BiTeO₄ (space group Cc) / HSE06 / calculated band gap: 3.82 eV
Mg₁₅PdHf₈O₃₂ (space group P1) / HSE06 / calculated band gap: 3.31 eV
Sr₃SbBO₃ (space group P6₃/mmc) / QSGW / calculated band gap: 4.25 eV
BaSrLaBiO₆ (space group P-1) / HSE06 / calculated band gap: 3.51 eV
wolframite indium orthotantalate / HSE06 / calculated band gap: 5.37 eV
La4O4S3 (space group Amm2) / G0W0 with spin-orbit coupling / calculated band gap: 3.94 eV
magnesium monoxide (MgO) (space group Fm-3m) / an optimally tuned hybrid / calculated band gap: 8.20 eV; vs measured: band gap = 7.8 eV (direct)
Cs₂SiCl₆ (space group Fm-3m) / HSE06 / calculated band gap: 4.61 eV
Mg₃Fe₃(AsO₄)₄ (space group P2₁/c) / r2SCAN+U / calculated band gap: 2.20 eV
Cu24Ta8Se31S (space group R3m) / r2SCANh / calculated band gap: 2.41 eV
dirubidium trimolybdate (Rb₂Mo₃O₁₀) (space group C2/c) / DD-r2SCANH with spin-orbit coupling / calculated band gap: 6.95 eV
Cu13Si2 (space group P-1) / r2SCAN / calculated band gap: 0.00 eV
ullmannite-type BiIrSe / HSE06 / calculated band gap: 1.24 eV
Tb2Ti2O7 (space group Fd-3m) / HSE06 (remark: 4f levels left out) / calculated band gap: 4.50 eV
Hf₃PtN (space group Cmcm) / r2SCAN / calculated band gap: 0.00 eV
NaCuSe (space group P4/nmm) / HSE06 / calculated band gap: 1.29 eV
BaCu2O2 (space group I41/amd) / DD-RSH-CAM with spin-orbit coupling / calculated band gap: 3.50 eV
Y₆Bi₁₇NiO₃₆ (space group P1) / r2SCAN / calculated band gap: 0.80 eV
LiBaSb (space group P6₃/mmc) / HSE06 / calculated band gap: 1.29 eV
scandium carbodiimide (Sc₂(CN₂)₃) (space group R-3c) / evGW0 / calculated band gap: 6.02 eV
HgCdTeS (space group R3m) / HSE06 / calculated band gap: 0.31 eV
BaAu₂SnS₄ (space group C222₁) / r2SCAN / calculated band gap: 1.18 eV
ordered CdSn₀.₅Si₀.₅P₂ (space group I-4) / DD-RSH-CAM with spin-orbit coupling / calculated band gap: 1.96 eV
Ca₅CePd₆ (space group Amm2) / r2SCAN / calculated band gap: 0.00 eV